Within DFT-HSE06, C2 Nb3 Ti3 (Pmm2) (remark: doubtful: it includes the strain energy of another functional's geometry) is found to have an E_mix (ref. Nb3C and Ti3C, both Pmmn) of 20.18 meV/atom.